DFT results

Within ωB97X-D3(BJ), gaseous W(CO)5(PMe3)⁺ (doublet, cation of: pentacarbonyl(trimethylphosphine)tungsten) is found to have a largest carbon–tungsten–phosphorus bond angle of 174 deg.